Computed values

DFT-PBEsol gives Rb2PdCl4 (space group P4/mmm) a ρ of 3.164 g/cm^3, a mean nearest-neighbour distance of 2.594 Å, a unit cell dimension a of 7.144 Å, a unit-cell parameter c of 4.311 Å and a Rb-site bond length averaged over the 8 nearest neighbours of 3.328 Å. Measurements on it find a = 7.228, c = 4.34 Å (tetragonal).
SevenNet-l3i5 (machine-learned potential) gives MgRh2PdB (space group P4/mmm) a V/N of 14.1 Å³/atom.
optB88-vdW predicts that Mn6AlGaN2 (space group Fm-3m) has a magnetic moment per atom of 0.57 μ_B/atom.
OFR2 predicts that hexagonal MoP (+1.5% (0001) biaxial strain, out-of-plane dimension fixed) has a mean density of states in a window of roughly ±0.2 eV centred on EF of 0.435 states/eV per atom, a Fermi-surface average of vF of 5.649 10⁵ m/s, a strain energy Es of 8.942 meV/atom and an avg. in-plane stress (+ = tension) of 6.746 GPa.